Relaxed structures from a DFT study of a free-standing (001) film of 6 cation layers cut from polar orthorhombic (Pca21) Hf0.5Zr0.5O2; polar axis c, Hf and Zr in alternate planes, 1×2 cell, with 2 × (OH⁻ added on the positive face and H⁺ added on the negative face), doped with 1 Ba for Hf and 1 O vacancy per 53 Å² cell

They can include metastable forms, forms that only their symmetry keeps from distorting, and reference structures, such as a clean host or a free molecule. Many lattices were held, and may come from another functional. Learned potentials proposed many of the starting structures, and made any amorphous part.

A film (1 Ba, 4 H, 11 Hf, 49 O and 12 Zr atoms), relaxed in r2SCAN+rVV10:
77
Lattice="5.0381 0 0 -0.0032 10.4978 0 0 0 30.5" pbc="T T F"
H 1.434 1.887 7.024
O 2.06 1.249 7.398
H 3.39 4.79 7.406
O 2.623 4.18 7.453
O 4.625 5.99 8.078
O 0.553 8.611 8.164
O 0.227 3.203 8.308
O 4.325 0.583 8.675
Zr 3.48 2.439 8.691
Hf 1.127 4.908 8.768
Hf 1.115 10.432 8.801
Zr 3.999 7.709 8.871
O 2.299 6.488 9.741
O 2.704 9.183 9.766
O 2.119 1.301 10.01
O 2.623 3.863 9.998
O 0.325 4.628 10.68
O 4.624 7.207 10.684
O 0.382 9.816 10.729
O 4.449 2.081 10.825
Hf 3.642 0.225 11.133
Hf 3.561 5.364 11.218
Zr 1.434 8.056 11.152
Zr 1.239 2.772 11.301
O 2.276 6.594 12.402
O 2.754 9.228 12.377
O 2.25 1.313 12.488
O 2.666 4 12.502
O 4.612 0.618 13.111
O 4.599 5.865 13.091
O 0.438 8.473 13.115
O 0.38 3.257 13.22
Zr 3.639 2.398 13.727
Zr 3.709 7.684 13.702
Hf 1.32 10.281 13.704
Hf 1.297 5.066 13.767
O 2.262 1.194 14.998
O 2.695 3.854 15.011
O 2.293 6.464 14.967
O 2.715 9.103 14.953
O 4.58 1.93 15.637
O 0.344 4.569 15.625
O 4.626 7.164 15.613
O 0.346 9.798 15.58
Hf 3.669 0.137 16.247
Zr 1.282 2.767 16.231
Zr 1.341 8.019 16.232
Hf 3.641 5.399 16.258
O 2.26 1.343 17.509
O 2.671 3.973 17.518
O 2.317 6.597 17.504
O 2.723 9.245 17.484
O 4.663 0.678 18.146
O 4.673 5.875 18.135
O 0.386 8.541 18.111
O 0.336 3.241 18.164
Zr 3.57 2.46 18.706
Zr 3.711 7.653 18.736
Hf 1.352 10.307 18.778
Hf 1.324 4.987 18.866
O 2.687 9.013 19.942
O 2.316 6.459 20.028
O 2.516 1.104 20.056
O 2.861 3.857 20.065
O 0.406 4.543 20.636
O 0.363 9.854 20.633
O 4.676 7.212 20.783
Zr 3.733 5.347 21.225
Zr 1.491 8.025 21.271
Hf 3.617 10.443 21.353
Ba 1.419 2.639 22.108
O 4.073 1.565 22.313
O 2.446 9.335 22.5
O 2.253 6.493 22.552
H 3.91 3.194 22.789
O 3.672 4.153 22.887
H 2.458 6.659 23.476

A film (1 Ba, 4 H, 11 Hf, 49 O and 12 Zr atoms), relaxed in r2SCAN+rVV10:
77
Lattice="5.0381 0 0 -0.0032 10.4978 0 0 0 30.7" pbc="T T F"
H 1.402 1.953 6.978
O 2.023 1.318 7.364
O 2.584 4.252 7.428
H 3.351 4.864 7.382
O 4.583 6.062 8.045
O 0.513 8.676 8.126
O 0.19 3.275 8.293
O 4.286 0.652 8.643
Zr 3.438 2.508 8.665
Hf 1.084 4.983 8.737
Hf 1.079 0 8.764
Zr 3.966 7.779 8.853
O 2.262 6.553 9.734
O 2.664 9.248 9.731
O 2.074 1.369 9.975
O 2.581 3.94 9.975
O 0.275 4.712 10.646
O 4.587 7.266 10.666
O 0.34 9.87 10.682
O 4.396 2.153 10.781
Hf 3.605 0.289 11.09
Zr 1.403 8.114 11.128
Hf 3.513 5.434 11.206
Zr 1.186 2.853 11.256
O 2.72 9.291 12.347
O 2.247 6.671 12.413
O 2.195 1.386 12.455
O 2.608 4.08 12.483
O 4.573 0.674 13.034
O 0.392 8.529 13.046
O 0.302 3.371 13.118
O 4.545 5.929 13.136
Hf 1.288 10.342 13.649
Zr 3.601 2.467 13.658
Zr 3.696 7.763 13.705
Hf 1.241 5.11 13.771
O 2.687 9.147 14.915
O 2.234 1.23 15.011
O 2.611 3.879 14.999
O 2.244 6.523 14.999
O 4.628 2.026 15.401
O 0.301 9.768 15.423
O 0.304 4.595 15.655
O 4.638 7.172 15.74
Hf 3.71 0.244 16.131
Hf 3.55 5.378 16.157
Zr 1.351 8.138 16.255
Zr 1.238 2.767 16.352
O 2.778 9.4 17.442
O 0.011 1 17.57
O 2.528 1.47 17.607
O 2.869 4.059 17.554
O 2.52 6.634 17.672
O 0.361 8.803 18.003
O 0.484 3.511 18.198
Hf 1.396 0.069 18.738
Zr 3.793 7.879 18.818
Zr 3.922 2.371 18.892
Hf 1.688 4.976 19.07
O 0.023 6.27 19.288
O 2.448 9.092 19.887
O 0.049 1.018 20.121
O 3.187 3.87 20.087
O 2.586 1.137 20.155
O 2.667 6.534 20.438
O 4.873 8.801 20.602
O 0.773 4.253 20.775
Zr 4.258 5.348 21.231
Hf 3.681 10.297 21.184
Zr 1.45 7.917 21.43
Ba 1.533 2.434 22.18
O 0.251 6.649 22.366
O 2.399 9.301 22.469
O 4.19 0.985 22.821
O 3.518 4.268 22.882
H 3.948 0.556 23.648
H 3.681 4.706 23.722

A film (1 Ba, 4 H, 11 Hf, 49 O and 12 Zr atoms), relaxed in r2SCAN+rVV10:
77
Lattice="5.0381 0 0 -0.0032 10.4978 0 0 0 30.7" pbc="T T F"
H 1.488 1.96 6.977
O 2.116 1.32 7.346
O 2.687 4.246 7.396
H 3.454 4.857 7.351
O 4.686 6.061 8.023
O 0.617 8.68 8.096
O 0.286 3.272 8.242
O 4.383 0.645 8.612
Zr 3.542 2.503 8.634
Hf 1.176 0.001 8.744
Hf 1.188 4.975 8.705
Zr 4.064 7.782 8.813
O 2.363 6.557 9.679
O 2.763 9.249 9.715
O 2.682 3.928 9.942
O 2.177 1.365 9.96
O 0.384 4.694 10.61
O 4.688 7.281 10.627
O 0.434 9.873 10.665
O 4.509 2.148 10.756
Hf 3.701 0.292 11.078
Zr 1.503 8.125 11.095
Zr 1.299 2.842 11.239
Hf 3.621 5.432 11.153
O 2.344 6.667 12.335
O 2.811 9.305 12.336
O 2.304 1.382 12.447
O 2.729 4.074 12.455
O 4.677 0.677 13.019
O 4.677 5.948 12.996
O 0.432 3.334 13.134
O 0.526 8.544 13.09
Zr 3.791 7.747 13.623
Zr 3.707 2.464 13.67
Hf 1.343 5.124 13.706
Hf 1.364 10.371 13.67
O 2.393 6.522 14.876
O 2.789 9.171 14.923
O 2.31 1.256 14.973
O 2.762 3.916 15
O 4.687 1.94 15.452
O 0.384 4.662 15.528
O 4.713 7.229 15.517
O 0.37 9.82 15.588
Zr 1.449 8.049 16.045
Hf 3.705 0.266 16.238
Zr 1.354 2.832 16.179
Hf 3.684 5.468 16.259
O 2.342 6.781 17.374
O 2.361 1.541 17.554
O 2.665 4.153 17.612
O 2.549 9.332 17.621
O 0.198 3.356 17.813
O 4.759 0.788 17.878
O 4.733 6.191 18.031
Hf 1.356 0.137 18.841
Hf 1.118 4.891 18.806
Zr 3.517 7.67 18.874
Zr 3.763 2.549 18.992
O 0.033 9.061 19.424
O 2.137 6.403 19.845
O 2.689 1.066 20.068
O 2.334 3.777 20.203
O 4.815 4.104 20.187
O 0.146 1.22 20.296
O 2.565 8.943 20.384
O 4.514 6.807 20.702
Hf 4.015 10.247 21.033
Zr 3.35 5.242 21.234
Zr 1.147 7.73 21.341
Ba 1.222 2.475 22.152
O 0.238 9.251 22.241
O 2.067 6.362 22.439
O 3.347 0.755 22.724
O 3.78 3.994 22.878
H 3.606 0.295 23.528
H 3.586 4.413 23.723

A film (1 Ba, 4 H, 11 Hf, 49 O and 12 Zr atoms), relaxed in r2SCAN+rVV10:
77
Lattice="5.0381 0 0 -0.0032 10.4978 0 0 0 31.3" pbc="T T F"
H 1.828 1.496 7.021
O 2.128 1.28 7.908
H 3.259 5.107 8.028
O 2.497 4.504 8.154
O 0.119 9.088 8.224
O 4.815 6.263 8.506
O 0.06 3.511 8.841
Zr 3.356 2.697 9.123
Hf 1.081 10.455 9.238
Zr 4.163 7.878 9.485
O 4.495 1.035 9.638
Hf 1.011 5.127 9.565
O 2.581 9.231 10.078
O 2.538 6.554 10.431
O 2.198 1.38 10.53
O 2.721 3.889 10.675
O 0.111 9.313 10.826
O 0.016 6.747 11.013
O 0.275 4.265 11.383
Hf 3.674 0.235 11.493
Zr 1.524 8.047 11.784
Hf 3.672 5.388 11.889
Zr 1.471 2.713 12.066
O 0.214 1.152 12.249
O 2.939 9.219 12.751
O 2.904 1.504 13.091
O 2.378 6.615 13.083
O 2.747 4.085 13.235
O 0.372 8.358 13.471
O 4.695 5.826 13.734
O 0.598 3.168 13.992
Ba 1.121 0.067 14.407
Zr 3.752 7.725 14.366
Hf 1.373 5.141 14.492
Zr 3.756 2.672 14.591
O 2.41 6.529 15.679
O 2.981 9.161 15.714
O 2.598 1.439 15.814
O 2.808 4.009 15.81
O 4.926 1.783 16.193
O 4.828 7.201 16.207
O 0.397 4.565 16.276
Zr 1.443 2.807 17.001
Hf 3.782 5.512 17.001
Zr 1.485 8.064 17.029
O 0.549 9.857 16.972
Hf 3.744 0.219 17.116
O 2.368 1.391 18.3
O 2.427 6.646 18.252
O 2.871 9.233 18.311
O 2.805 4.066 18.419
O 0.378 3.262 18.698
O 4.809 6.014 18.74
O 4.636 0.767 19.052
O 0.504 8.464 19.135
Hf 1.347 10.352 19.424
Hf 1.346 5.041 19.526
Zr 3.762 7.682 19.595
Zr 3.753 2.542 19.745
O 2.194 1.159 20.793
O 4.926 4.26 20.822
O 2.317 6.447 20.787
O 2.636 9.112 20.763
O 2.422 3.875 21.179
O 4.518 1.813 21.631
O 4.708 6.962 21.558
O 0.123 9.654 21.659
Zr 1.414 8.075 22.048
Hf 3.371 0.06 22.078
Hf 3.712 5.32 22.103
Zr 0.911 2.962 22.293
O 2.267 6.34 23.327
O 2.452 9.262 23.299
O 2.217 1.631 23.385
O 4.843 4.207 23.369
H 2.03 1.273 24.258
H 2.325 6.452 24.279

A film (1 Ba, 4 H, 11 Hf, 49 O and 12 Zr atoms), relaxed in r2SCAN+rVV10:
77
Lattice="5.0381 0 0 -0.0032 10.4978 0 0 0 30.7" pbc="T T F"
H 1.529 1.968 7.017
O 2.15 1.325 7.393
O 2.725 4.253 7.445
H 3.495 4.862 7.4
O 4.717 6.064 8.061
O 0.596 8.712 8.106
O 0.312 3.277 8.259
O 4.4 0.664 8.72
Zr 3.571 2.528 8.69
Hf 1.22 4.975 8.744
Hf 1.2 0.013 8.785
Zr 4.065 7.786 8.827
O 2.371 6.572 9.711
O 2.761 9.252 9.704
O 2.188 1.383 10.006
O 2.716 3.943 10.008
O 0.425 4.695 10.632
O 4.68 7.307 10.66
O 0.448 9.85 10.705
O 4.546 2.185 10.806
Hf 3.734 0.323 11.096
Zr 1.509 8.118 11.092
Hf 3.698 5.434 11.22
Zr 1.336 2.856 11.32
O 2.8 9.297 12.295
O 2.358 6.659 12.366
O 2.355 1.386 12.479
O 2.826 4.087 12.552
O 4.739 0.708 13.013
O 4.818 6.013 12.978
O 0.501 3.404 13.209
O 0.549 8.525 13.285
Zr 3.715 7.789 13.544
Zr 3.744 2.461 13.71
Hf 1.448 5.159 13.79
Hf 1.407 10.386 13.765
O 3.019 9.227 14.868
O 2.375 1.297 14.975
O 2.966 6.41 14.966
O 2.708 3.832 15.191
O 4.744 1.995 15.435
O 0.436 5.019 15.563
O 0.497 10.092 15.665
Zr 3.738 0.241 16.204
Ba 1.073 7.758 16.16
Zr 1.279 2.828 16.325
Hf 3.685 5.101 16.608
O 2.365 1.472 17.514
O 4.707 3.506 17.491
O 2.894 9.331 17.601
O 2.515 6.513 17.715
O 2.302 4.008 17.964
O 4.885 6.199 18.034
O 4.771 0.933 18.219
O 0.412 8.736 18.662
Hf 1.457 10.462 18.684
Zr 3.703 7.825 18.843
Zr 3.693 2.549 19.006
Hf 1.346 5.431 19.149
O 4.99 4.044 19.983
O 2.158 1.281 20.114
O 2.66 6.638 20.236
O 2.6 9.245 20.153
O 2.471 4.015 20.635
O 0.191 6.563 20.777
O 4.548 1.685 20.893
Hf 3.394 0.062 21.517
Zr 1.016 2.817 21.497
Hf 3.902 5.24 21.466
Zr 1.514 8.097 21.533
O 0.012 9.422 21.478
O 5.018 4.078 22.634
O 2.279 1.582 22.738
O 2.642 6.388 22.734
O 2.495 9.285 22.766
H 2.03 1.222 23.595
H 2.745 6.496 23.683

A film (1 Ba, 4 H, 11 Hf, 49 O and 12 Zr atoms), relaxed in r2SCAN+rVV10:
77
Lattice="5.0381 0 0 -0.0032 10.4978 0 0 0 30.6" pbc="T T F"
H 1.609 1.896 7.003
O 2.228 1.254 7.383
O 2.8 4.184 7.428
H 3.569 4.792 7.381
O 4.794 5.996 8.043
O 0.67 8.649 8.099
O 0.387 3.208 8.245
O 4.476 0.599 8.721
Zr 3.646 2.462 8.679
Hf 1.296 4.907 8.728
Zr 4.137 7.717 8.806
Hf 1.273 10.447 8.78
O 2.447 6.507 9.69
O 2.838 9.188 9.69
O 2.266 1.32 9.996
O 2.794 3.877 9.99
O 0.504 4.629 10.617
O 4.757 7.246 10.637
O 0.53 9.792 10.706
O 4.624 2.122 10.805
Hf 3.812 0.261 11.089
Zr 1.587 8.053 11.073
Hf 3.778 5.372 11.203
Zr 1.417 2.791 11.311
O 2.437 6.599 12.346
O 2.878 9.232 12.28
O 2.433 1.321 12.467
O 2.905 4.022 12.528
O 4.815 0.653 13.024
O 4.893 5.949 12.95
O 0.585 3.337 13.213
O 0.626 8.458 13.279
Zr 3.791 7.73 13.532
Zr 3.824 2.404 13.702
Hf 1.534 5.109 13.767
Hf 1.484 10.317 13.753
O 3.048 6.354 14.943
O 3.083 9.167 14.854
O 2.44 1.235 14.956
O 2.793 3.782 15.145
O 4.757 1.999 15.5
O 0.535 4.984 15.537
O 0.549 10.067 15.654
Zr 3.781 0.169 16.221
Ba 1.135 7.725 16.171
Zr 1.382 2.747 16.278
Hf 3.787 5.061 16.56
O 2.409 1.402 17.493
O 0 3.581 17.64
O 2.9 9.256 17.593
O 2.556 6.382 17.65
O 2.547 3.889 17.857
O 4.915 6.209 17.979
O 4.804 0.905 18.191
O 0.35 8.71 18.708
Hf 1.478 10.377 18.67
Hf 1.296 5.129 18.898
Zr 3.671 7.692 18.915
Zr 3.74 2.458 19.011
O 4.834 4.168 20.046
O 2.183 1.215 20.056
O 2.257 6.514 20.129
O 2.578 9.174 20.14
O 2.325 3.943 20.569
O 4.698 6.89 20.809
O 4.495 1.746 20.896
Hf 3.652 5.318 21.417
Zr 1.323 8.115 21.436
Hf 3.284 0.059 21.514
O 5.016 9.602 21.463
Zr 0.849 2.944 21.587
O 4.799 4.202 22.646
O 2.136 1.621 22.718
O 2.274 6.371 22.662
O 2.378 9.251 22.707
H 1.861 1.207 23.543
H 2.412 6.547 23.597

A film (1 Ba, 4 H, 11 Hf, 49 O and 12 Zr atoms), relaxed in r2SCAN+rVV10:
77
Lattice="5.0381 0 0 -0.0032 10.4978 0 0 0 30.7" pbc="T T F"
H 1.463 1.949 6.999
O 2.084 1.308 7.372
H 3.448 4.839 7.439
O 2.68 4.226 7.479
O 4.68 6.022 8.076
O 0.581 8.647 8.119
O 0.275 3.249 8.362
O 4.348 0.62 8.597
Zr 3.516 2.473 8.689
Hf 1.134 10.471 8.749
Hf 1.185 4.96 8.781
Zr 4.045 7.739 8.873
O 2.358 6.522 9.713
O 2.728 9.218 9.75
O 2.141 1.326 9.986
O 2.673 3.897 10.042
O 0.4 4.694 10.715
O 4.675 7.216 10.682
O 0.377 9.84 10.654
O 4.473 2.09 10.777
Hf 3.644 0.238 11.089
Hf 3.616 5.388 11.226
Zr 1.46 8.119 11.152
Zr 1.24 2.802 11.297
O 2.324 6.621 12.331
O 2.782 9.278 12.375
O 2.247 1.333 12.474
O 2.736 4.012 12.59
O 4.648 0.674 13.047
O 0.315 3.37 13.113
O 0.451 8.559 13.068
O 4.589 5.899 13.192
Hf 1.367 5.179 13.639
Zr 3.704 2.33 13.672
Hf 1.366 10.32 13.728
Zr 3.722 7.76 13.777
O 2.14 6.649 14.849
O 2.333 1.24 15.021
O 2.749 9.217 14.976
O 1.715 4.027 15.297
O 4.538 2.148 15.577
O 4.647 7.423 15.595
O 0.4 9.988 15.58
Ba 3.931 5.086 16.218
Zr 1.37 8.081 16.247
Hf 3.698 0.214 16.297
Zr 1.271 2.524 16.584
O 2.732 9.312 17.527
O 2.26 6.667 17.599
O 2.485 1.303 17.663
O 0.164 3.553 17.886
O 2.606 3.829 18.034
O 4.914 0.96 18.075
O 0.318 8.72 18.088
O 4.834 6.128 18.463
Zr 3.677 7.694 18.696
Hf 1.368 10.31 18.876
Hf 1.418 5.126 19.022
Zr 3.825 2.571 19.119
O 2.372 1.17 20.147
O 2.776 9.081 20.051
O 2.549 6.485 20.201
O 0.053 4.15 20.252
O 2.576 3.894 20.704
O 0.336 9.616 20.762
O 4.734 1.707 20.921
Hf 3.568 0.011 21.357
O 5.02 6.875 21.367
Zr 1.659 7.972 21.467
Hf 3.946 5.258 21.611
Zr 1.105 2.863 21.69
O 2.7 9.237 22.634
O 2.44 1.517 22.731
O 5.033 4.057 22.809
O 2.521 6.314 22.794
H 2.29 1.124 23.595
H 2.707 6.572 23.701

A film (1 Ba, 4 H, 11 Hf, 49 O and 12 Zr atoms), relaxed in r2SCAN+rVV10:
77
Lattice="5.0381 0 0 -0.0032 10.4978 0 0 0 30.6" pbc="T T F"
H 1.266 1.93 6.997
O 1.786 1.456 7.656
O 2.29 4.547 7.822
H 3.054 5.16 7.764
O 4.953 9.093 8.047
O 4.491 6.326 8.45
O 4.887 3.523 8.632
Zr 3.091 2.772 8.896
Hf 0.775 0.079 8.991
Hf 0.827 5.167 9.241
O 4.079 1.032 9.251
Zr 3.878 8.029 9.34
O 2.296 9.338 9.877
O 2.165 6.645 10.194
O 1.791 1.492 10.315
O 2.462 4.012 10.399
O 4.907 9.615 10.657
O 4.579 7.151 11.033
O 0.091 4.622 11.111
Hf 3.295 0.363 11.233
Zr 1.283 8.143 11.617
Hf 3.392 5.562 11.659
O 4.347 1.948 11.843
Zr 1.093 2.916 11.796
O 2.542 9.479 12.544
O 2.093 1.379 12.895
O 2.586 4.112 12.927
O 2.219 6.733 12.911
O 0.171 8.78 13.199
O 0.318 3.398 13.702
O 4.681 6.01 13.654
Zr 3.58 2.411 13.994
Hf 1.349 10.261 14.175
Hf 1.338 5.118 14.291
O 4.603 0.801 14.372
Zr 4.031 7.752 14.564
O 2.654 9.032 15.283
O 1.972 1.276 15.583
O 2.918 3.741 15.552
O 2.414 6.374 15.58
O 0.304 9.07 15.603
O 0.491 4.476 16.107
O 4.637 6.978 16.498
Zr 1.522 7.922 16.773
Ba 4.09 0.228 16.896
Zr 1.477 2.776 16.886
Hf 3.774 5.131 16.908
O 4.702 2.655 17.789
O 2.731 9.024 18.05
O 2.333 6.47 18.174
O 2.478 3.947 18.263
O 2.175 1.306 18.439
O 0.392 8.757 18.55
O 4.787 5.634 18.7
Zr 3.875 7.567 19.078
Zr 3.662 2.451 19.553
Hf 1.577 10.164 19.585
Hf 1.48 5.259 19.718
O 4.84 0.725 19.871
O 3.093 8.958 20.48
O 0.152 3.593 20.603
O 3.002 6.442 20.654
O 2.659 3.893 20.813
O 2.565 1.129 21.067
O 0.506 6.327 21.257
O 0.72 9.226 21.363
Hf 4.139 10.386 21.819
Hf 4.106 4.94 22
Zr 2.101 7.82 21.977
Zr 1.38 2.722 22.204
O 0.088 1.321 22.778
O 3.168 9.114 23.021
O 0.569 4.28 23.114
O 3.137 3.287 23.206
O 2.797 6.125 23.193
H 3.809 2.681 23.552
H 2.128 5.544 23.603

A film (1 Ba, 4 H, 11 Hf, 49 O and 12 Zr atoms), relaxed in r2SCAN+rVV10:
77
Lattice="5.0381 0 0 -0.0032 10.4978 0 0 0 30.2" pbc="T T F"
H 3.773 10.058 6.986
H 3.664 5.209 7.148
O 3.946 9.087 7.104
O 3.659 1.213 7.179
O 2.96 4.54 7.248
Ba 1.207 0.269 7.646
O 0.634 3.249 7.912
O 4.986 6.395 7.912
Zr 3.777 2.714 8.351
Hf 1.305 5.056 8.473
Zr 3.95 7.954 8.775
O 2.411 6.602 9.491
O 2.39 1.431 9.594
O 2.518 9.234 9.59
O 2.71 3.982 9.742
O 0.01 9.475 9.835
O 4.778 1.816 10.086
O 0.333 4.577 10.287
O 4.646 7.159 10.62
Hf 3.611 0.209 10.737
Zr 1.37 2.759 10.858
Zr 1.381 8.108 10.911
Hf 3.65 5.398 10.977
O 2.331 1.339 12.134
O 2.263 6.586 12.129
O 2.726 9.279 12.121
O 2.748 3.972 12.223
O 4.73 0.656 12.599
O 0.407 3.267 12.781
O 0.418 8.573 12.808
O 4.622 5.846 12.892
Zr 3.728 2.401 13.394
Hf 1.351 5.034 13.45
Zr 3.71 7.686 13.379
Hf 1.357 10.339 13.424
O 2.371 1.187 14.68
O 2.773 3.839 14.744
O 2.321 6.462 14.671
O 2.752 9.1 14.672
O 4.728 1.863 15.213
O 0.41 4.552 15.298
O 4.658 7.186 15.277
O 0.395 9.818 15.31
Zr 1.373 2.741 15.928
Hf 3.712 5.403 15.921
Zr 1.361 8.018 15.914
Hf 3.7 0.158 15.966
O 2.355 1.373 17.224
O 2.356 6.61 17.193
O 2.738 9.248 17.208
O 2.798 4.022 17.358
O 0.391 3.231 17.672
O 4.751 5.97 17.706
O 0.382 8.549 17.828
O 4.667 0.715 17.851
Hf 1.335 5.024 18.438
Zr 3.717 7.646 18.434
Hf 1.337 10.335 18.431
Zr 3.748 2.497 18.616
O 2.271 1.132 19.723
O 2.311 6.441 19.722
O 2.668 9.062 19.674
O 4.958 4.264 19.776
O 2.448 3.862 20.099
O 0.206 9.657 20.43
O 4.593 1.776 20.498
O 4.721 6.982 20.475
Hf 3.436 0.034 20.969
Hf 3.737 5.316 21.011
Zr 1.46 8.029 20.977
Zr 0.926 2.973 21.214
O 2.505 9.252 22.201
O 2.269 1.623 22.275
O 4.842 4.194 22.302
O 2.285 6.325 22.259
H 2.131 1.312 23.174
H 2.34 6.419 23.214

A film (1 Ba, 4 H, 11 Hf, 49 O and 12 Zr atoms), relaxed in r2SCAN+rVV10:
77
Lattice="5.0381 0 0 -0.0032 10.4978 0 0 0 30.2" pbc="T T F"
H 1.326 7.275 6.995
H 1.431 2.47 7.116
O 1.125 6.313 7.104
O 2.125 1.788 7.208
O 1.448 8.958 7.188
Ba 3.902 8.019 7.636
O 4.479 0.519 7.872
O 0.156 3.671 7.885
Zr 1.33 10.477 8.335
Zr 3.817 2.338 8.408
Hf 1.155 5.227 8.799
O 2.705 3.911 9.48
O 2.581 6.504 9.571
O 2.729 9.216 9.588
O 2.41 1.248 9.712
O 0.046 6.721 9.827
O 0.313 9.586 10.073
O 4.775 1.83 10.261
O 0.413 4.392 10.57
Zr 1.503 7.993 10.724
Hf 3.74 0.056 10.845
Hf 3.725 5.388 10.897
Zr 1.461 2.665 10.951
O 2.852 3.899 12.129
O 2.401 6.538 12.109
O 2.806 9.151 12.126
O 2.399 1.231 12.195
O 4.772 0.558 12.714
O 4.752 5.864 12.732
O 0.44 8.456 12.657
O 0.54 3.14 12.911
Zr 3.797 2.315 13.422
Hf 1.424 4.975 13.386
Zr 3.777 7.628 13.398
Hf 1.419 10.192 13.401
O 2.396 1.091 14.688
O 2.835 3.771 14.702
O 2.379 6.362 14.657
O 2.77 9.004 14.683
O 4.738 1.793 15.273
O 0.458 4.497 15.25
O 4.714 7.087 15.26
O 0.403 9.695 15.265
Zr 1.415 2.673 15.888
Hf 3.762 5.309 15.916
Zr 1.404 7.921 15.925
Hf 3.734 0.074 15.963
O 2.379 1.296 17.223
O 2.407 6.526 17.191
O 2.773 9.166 17.209
O 2.832 3.936 17.329
O 0.423 3.161 17.639
O 4.8 5.892 17.698
O 0.418 8.47 17.819
O 4.697 0.623 17.853
Hf 1.377 4.935 18.425
Zr 3.762 7.563 18.438
Hf 1.376 10.258 18.43
Zr 3.787 2.409 18.593
O 2.302 1.052 19.727
O 2.351 6.356 19.716
O 2.705 8.98 19.672
O 5.001 4.175 19.758
O 2.49 3.776 20.076
O 0.243 9.567 20.43
O 4.631 1.688 20.479
O 4.763 6.894 20.465
Hf 3.781 5.224 20.997
Zr 1.503 7.941 20.974
Hf 3.472 10.447 20.966
Zr 0.972 2.879 21.192
O 2.549 9.164 22.197
O 2.315 1.543 22.269
O 4.888 4.101 22.283
O 2.335 6.237 22.253
H 2.201 1.269 23.183
H 2.403 6.341 23.205

A film (1 Ba, 4 H, 11 Hf, 49 O and 12 Zr atoms), relaxed in r2SCAN+rVV10:
77
Lattice="5.0381 0 0 -0.0032 10.4978 0 0 0 31.1" pbc="T T F"
H 1.329 9.662 7.017
H 1.273 5.77 7.134
O 1.561 6.211 7.938
O 1.547 9.3 7.883
O 2.041 1.897 8.296
O 4.492 0.583 8.53
Ba 3.862 8.057 8.6
O 4.821 4.057 8.679
Zr 3.771 2.376 9.135
Zr 1.282 0.321 9.33
Hf 1.121 5.164 9.664
O 2.626 3.934 10.438
O 2.586 9.325 10.417
O 2.545 6.566 10.452
O 2.624 1.35 10.668
O 0.037 6.643 10.681
O 0.049 1.6 10.84
O 0.162 9.414 10.837
O 0.288 4.249 11.401
Zr 1.474 7.995 11.573
Hf 3.787 0.033 11.708
Hf 3.69 5.383 11.732
Zr 1.482 2.671 11.855
O 2.856 3.898 13.044
O 2.38 6.518 12.987
O 2.807 9.128 12.966
O 2.421 1.213 13.101
O 4.82 0.598 13.512
O 0.427 8.476 13.519
O 4.762 5.863 13.572
O 0.534 3.14 13.798
Zr 3.772 7.605 14.249
Zr 3.791 2.319 14.321
Hf 1.417 4.977 14.271
Hf 1.435 10.188 14.264
O 2.383 6.358 15.536
O 2.775 8.997 15.541
O 2.4 1.081 15.579
O 2.832 3.764 15.603
O 4.743 1.779 16.149
O 0.453 4.491 16.137
O 4.721 7.075 16.118
O 0.402 9.694 16.123
Hf 3.736 0.062 16.844
Zr 1.413 2.667 16.776
Hf 3.76 5.308 16.799
Zr 1.402 7.92 16.786
O 2.378 1.292 18.107
O 2.401 6.527 18.066
O 2.764 9.162 18.08
O 2.829 3.934 18.219
O 0.418 3.156 18.523
O 4.794 5.891 18.578
O 4.694 0.619 18.731
O 0.407 8.471 18.68
Hf 1.371 4.933 19.306
Zr 3.756 7.561 19.312
Hf 1.371 10.252 19.307
Zr 3.78 2.404 19.474
O 2.698 8.976 20.547
O 2.295 1.046 20.606
O 4.993 4.172 20.638
O 2.344 6.353 20.592
O 2.482 3.772 20.959
O 4.756 6.891 21.343
O 0.235 9.561 21.303
O 4.623 1.684 21.362
Hf 3.464 10.443 21.843
Hf 3.773 5.221 21.876
Zr 1.496 7.937 21.852
Zr 0.962 2.876 22.074
O 2.303 1.536 23.148
O 2.322 6.231 23.129
O 2.541 9.159 23.075
O 4.878 4.098 23.164
H 2.183 1.252 24.059
H 2.382 6.327 24.083

A film (1 Ba, 4 H, 11 Hf, 49 O and 12 Zr atoms), relaxed in r2SCAN+rVV10:
77
Lattice="5.0381 0 0 -0.0032 10.4978 0 0 0 31.3" pbc="T T F"
H 4.145 1.613 7.021
H 1.158 3.115 7.383
O 4.054 1.182 7.877
O 3.254 4.143 8.136
O 0.638 6.322 8.244
O 0.983 3.038 8.324
Ba 1.648 0.304 8.627
Hf 1.785 4.988 9.18
Zr 4.117 2.857 9.373
Zr 4.667 7.457 9.517
O 1.151 8.674 9.681
O 2.941 6.445 10.16
O 0.167 4.345 10.262
O 2.996 1.393 10.458
O 3.601 9.128 10.513
O 0.386 1.48 10.731
O 2.793 3.913 10.779
O 0.325 6.783 11.253
Zr 2.049 8.046 11.496
Hf 4.219 0.149 11.78
Zr 1.754 2.472 11.856
Hf 4.176 5.173 11.951
O 0.864 9.545 12.254
O 0.624 3.965 12.638
O 2.655 6.458 12.867
O 2.848 1.157 13.013
O 3.178 9.07 13.142
O 3.084 3.782 13.321
O 0.257 1.162 13.519
O 4.983 6.069 13.793
Hf 1.665 10.201 14.138
Hf 1.615 4.949 14.24
Zr 3.83 7.544 14.516
Zr 3.928 2.335 14.611
O 0.437 8.763 14.87
O 0.407 3.593 15.139
O 2.334 1.207 15.556
O 2.289 6.46 15.551
O 2.773 9.176 15.774
O 2.778 3.917 15.917
O 4.685 1.537 16.415
O 4.608 6.862 16.446
Zr 1.241 8.028 16.777
Zr 1.253 2.797 16.882
Hf 3.419 0.139 17.191
Hf 3.45 5.403 17.247
O 0.062 9.517 17.52
O 0.034 4.218 17.674
O 1.906 1.254 18.205
O 1.904 6.511 18.183
O 2.398 9.078 18.388
O 2.363 3.836 18.563
O 4.205 0.86 19.098
O 4.234 6.099 19.111
Hf 0.843 10.21 19.398
Hf 0.849 4.974 19.503
Zr 3.079 7.614 19.809
Zr 3.004 2.292 19.905
O 4.774 8.688 20.127
O 4.631 3.556 20.289
O 1.445 1.179 20.826
O 1.622 6.438 20.818
O 2.024 9.186 20.948
O 1.92 3.903 21.259
O 3.753 1.653 21.801
O 3.971 6.853 21.781
Zr 0.279 2.787 22.137
Zr 0.52 8.177 22.15
Hf 2.828 5.403 22.35
Hf 2.582 10.485 22.43
O 4.32 9.622 22.64
O 4.287 4.221 23.05
O 1.432 1.56 23.507
O 1.687 9.111 23.524
O 1.574 6.445 23.55
H 1.904 7.155 24.128
H 1.007 1.17 24.279
